formula & case & theory & remark & nuclear quadrupole interaction constant C_Q(¹¹⁵In) [MHz] & EFG tensor asymmetry \\
\hline
amorphous InGaZnO4 (a-InGaZnO4) & In atom (neighbours O at 2.01, 2.11, 2.16 and 2.30 Å; H at 1.75 Å; nearest metal Ga at 3.01 Å; 1.75 Å from the defect) at an O vacancy holding one H (charge -1; as H on metal; the missing O was bonded to 3 In and 1 Zn; nearest metals Zn at 1.6 Å, In at 2.0 Å, In at 2.3 Å, In at 2.5 Å and Ga at 3.6 Å) & HSE06 on r²SCAN geometries & such values missed their lab check, which had only other elements; a learned potential made the glass; metals trap two of the electrons, and in HSE06 such forms are almost never as stable as charge +1 & -294 & 0.42 \\